Calculated properties

When a Si vacancy next to vanadium replacing Si in 4H-SiC (space group P6₃mc) (h and k Si sites, moment 0 μB for q = +1 and 1 μB for q = 0, metastable structure for q = +1) is calculated with HISS (remark: the same atoms are lower as another defect; the spin is unsure; may be a broken-symmetry spin state; a lower electronic state was found; such values missed their lab check), the vertical emission energy if radiative (electron capture at charge +1) is 3.19 eV and the vertical photoionization energy (hole release from charge +1) is 0.49 eV.
When C on Al's site in alpha-Al2O3 (space group R-3c) (net spin 1 μB at charge 0 and 0 μB at charge -1) is calculated with DD-r²SCAN (remark: it has rearranged away from the named sites; such values missed their lab check), the vertical emission energy if radiative (electron capture at charge 0) is 1.08 eV, the vertical photoionization energy (electron release from charge -1) is 6.86 eV, the vertical emission energy if radiative (hole capture at charge -1) is 3.29 eV and the vertical photoionization energy (hole release from charge 0) is 9.07 eV.
We ran hybrid DFT (HSE06) on C on Si's site next to a vacancy of N in β-Si3N4 (space group P63/m) (on the N site with 3 Si neighbours at a mean 1.73 Å, net spin 0 μB at charge +3 and 1 μB at charge +2) (remark: one charge is never the lowest (negative U); such energies were too low in their lab check) and found that its vertical emission energy if radiative (electron capture at charge +3) is 2.60 eV and its vertical photoionization energy (hole release from charge +3) is 3.16 eV.
When W at an interstitial site (Wᵢ) in monoclinic HfO₂ (spin magnetic moments of 1 and 0 μB in charge states -3 and -4, respectively) is calculated with hybrid DFT (HSE06) (remark: one charge is never the lowest (negative U); the host also self-traps holes; such energies were too low in their lab check), the vertical emission energy if radiative (hole capture at charge -4) is 4.52 eV.
We ran DFT (r2SCAN) on Ir replacing Zr (Ir_{Zr}) in monoclinic ZrO₂ (space group P2₁/c) (spin magnetic moments of 1 and 0 μB in charge states 0 and -1, respectively) (remark: such energies were too low in their lab check) and found that its vertical emission energy if radiative (electron capture at charge 0) is 1.38 eV and its vertical photoionization energy (electron release from charge -1) is 2.89 eV.
When the vacancy-La pair (V_{O}–La_{Zr}) in ordered Hf₀.₅Zr₀.₅O₂ (space group Pc) (O position, neighbour shell 1 Hf + 2 Zr averaging 2.11 Å, spin moment 0 μB at q = +1, 1 μB at q = 0) is calculated with HISS (remark: the host also self-traps holes; such values missed their lab check), the vertical emission energy if radiative (hole capture at charge 0) is 3.38 eV and the vertical photoionization energy (hole release from charge +1) is 5.78 eV.
We ran DD-r²SCAN on the vacancy-S pair (V_{O}–S_{O}) in beta-Ga₂O₃ (space group C2/m) (3-fold Ga-coordinated O site (mean distance 1.91 Å) and 4-fold Ga-coordinated O site (mean distance 2.01 Å), total magnetic moment 1 μB for q = +3 and 0 μB for q = +2) (remark: one charge is never the lowest (negative U); the same atoms are lower as another defect; the pair isn't bound at some charges; such values missed their lab check) and found that its vertical emission energy if radiative (electron capture at charge +3) is 3.00 eV.